First-principles data

| formula | space group | method | V 3d partial density of states at the Fermi level per eV per V atom | Rh 4d partial density of states at the Fermi level per eV per Rh atom | Pd 4d partial density of states at the Fermi level per eV per Pd atom |
|---|---|---|---|---|---|
| VRhPd | Cmcm | DFT (r2SCAN) | 1.08 | 0.43 | 0.29 |